DFT results

At the HSE level, the (101) surface of MoIr2 [I41/amd] (7.6 Å film) shows an electron work function of 4.78 eV.
According to r²SCAN, a thin film exposing the (110) face of RuCuZn2 (film thickness ~8 Å) has an electron work function of 4.64 eV.
At the BLYP level, a (001)-oriented surface of Sr8Ca [I4/mmm, No. 139] (thickness t = 8.8 Å) shows an electron work function of 0.62 eV.
At the r²SCAN level, a (111)-oriented surface of Ni8N [Fm-3m, No. 225] (thickness t = 16.4 Å) shows an electron work function of 5.13 eV.
According to HSE03, a (10-10)-oriented surface of Sc4PtNi2Au [R-3m, No. 166] (thickness t = 3.9 Å) has an electron work function of 3.08 eV.
According to r2SCAN+D3(BJ)-ATM, the (101) surface of YRh2Zn2 [P4/mbm] (11.2 Å film) has an electron work function of 3.37 eV.
According to GGA-PBEsol, a (100) film of TiCoPtGa (about 10 Å thick, with Pb for the outermost Ga) has an electron work function of 4.26 eV.
According to r2SCAN+SOC, a (100)-oriented surface of TaGa2Al [I4/mmm, No. 139] (thickness t = 15.2 Å) has an electron work function of 4.31 eV.
At the GGA-PBEsol level, a (100)-oriented surface of CaPd2Zn2 [I4/mmm, No. 139] (thickness t = 6.1 Å) shows an electron work function of 3.92 eV.
According to GGA-PBEsol, a (110)-oriented surface of La2Rh2Au [Cmmm, No. 65] (thickness t = 7.6 Å) has an electron work function of 2.71 eV.
At the HSE level, a (10-10)-oriented surface of Zr2Pd4ZnAl [P-3m1, No. 164] (thickness t = 3.7 Å) shows an electron work function of 3.85 eV.
According to r²SCAN, a (010)-oriented surface of PtPd5Cu6 [Cmmm, No. 65] (thickness t = 18.9 Å) has an electron work function of 5.07 eV.
According to GGA-PBEsol, a (001)-oriented surface of VMo [Fd-3m, No. 227] (thickness t = 10.6 Å) has an electron work function of 3.81 eV.
According to HISS, a (100)-oriented surface of MoNi2Si2 [P4/mbm, No. 127] (thickness t = 6.7 Å) has an electron work function of 5.28 eV.
According to r2SCAN+rVV10, a (101)-oriented surface of Y5NiAu4 [P4/mmm, No. 123] (thickness t = 6.9 Å) has an electron work function of 3.46 eV.
According to r2SCAN+SOC, a (101)-oriented surface of MoRh3Zn2 [P4/mmm, No. 123] (thickness t = 8.2 Å) has an electron work function of 4.30 eV.
At the r2SCAN+D3(BJ) level, a sheet of HfVS2Se2 [Cm] (2 layers) (remark: doubtful) shows an electron work function of 6.00 eV.
According to GGA-PBEsol, a thin film exposing the (101) face of RhSn2 (approximately 11 Å thick, with Pb on the outermost Sn sites) has an electron work function of 4.14 eV.
According to GGA-PBEsol, a thin film exposing the (100) face of CaZnGa3 (approximately 8 Å thick, with Sr on the outermost Ca sites) has an electron work function of 3.79 eV.
At the r2SCAN+D3(BJ) level, a (001)-oriented surface of TaNb2Mo2Si10 [Fmmm, No. 69] (thickness t = 11.4 Å) shows an electron work function of 3.76 eV.
At the r2SCAN+SOC level, a (010)-oriented surface of TiRh2 [Pnma, No. 62] (thickness t = 8.2 Å) shows an electron work function of 4.42 eV.
At the GGA-PBEsol level, a (001) film of TaRh (about 11 Å thick ({0001} on the underlying hexagonal axes), with Cu for the outermost Rh) shows an electron work function of 4.65 eV.
According to HSE, a (010)-oriented surface of CoPdNi3 [Cm, No. 8] (thickness t = 3.8 Å) (remark: doubtful: the cells may be in different spin or electronic states, so their differences needn't come from the stated change) has an electron work function of 4.35 eV.
According to GGA-PBEsol, a thin film exposing the (11-20) face of Mn2FeCo (approximately 7 Å thick, with Cr on the outermost Mn sites) (remark: doubtful) has an electron work function of 4.25 eV.